According to HSE06, interstitial O near the interface of SiO2 on Si0.5Ge0.5(001) strained to Si (2.4 Å from interface 1 in a-SiO2, bonded to 2 Si for q = 0 and to 2 Si for q = -2) (remark: one site in one model; one charge is only metastable; includes a wider rearrangement of the stack; the defect moves or rebonds away from this site; not converged with the cell's size; its depth differs with its charge; this method missed its lab check) has an Et − Ev (0/-2), Si0.5Ge0.5 of -0.73 eV, a trap depth below the Si0.5Ge0.5 conduction band edge, 0/-2 transition of 1.47 eV, an Et − Ev (0/-2), a-SiO2 of 3.62 eV, an Ec − E(0/-2), amorphous SiO2 of 3.85 eV, an Et − Ev (-1/-2), Si0.5Ge0.5 of -1.37 eV and a trap depth below the Si0.5Ge0.5 conduction band edge, -1/-2 transition of 2.11 eV.
According to TASK, a Si vacancy with added H near the interface of pseudomorphic Si0.5Ge0.5 on Si(001) (at a depth of 3.4 Å in the Si from interface 1) (remark: one site in one model; one charge is only metastable; the same calculation in HSE06 missed its lab check) has an Et − Ev (+1/0), Si0.5Ge0.5 of -0.37 eV and an Et − Ev (-1/-2), Si0.5Ge0.5 of 0.70 eV.